r2SCAN+rVV10 gives a surface Hf atom (bonded to 5 O and N, and to Cl of the adsorbate; 1.2 Å below the adsorbate-free surface's top heavy atom) beside reacted Cl2 (split into Cl (on Hf) and Cl (on N)) on HfO2(001) (monoclinic, aminated, 3.8 bridging NH2 + 3.8 bridging OH per nm²) (adsorbate coverage of 0.95 per nm²) (remark: the surface is metastable, as it has a lower form; other products may be lower) a shortest bond length Hf-O of 2.04 Å, a longest bond length Hf-O of 2.23 Å, a bond length Hf-N of 2.26 Å and a bond length Hf-Cl (to the adsorbate) of 2.57 Å.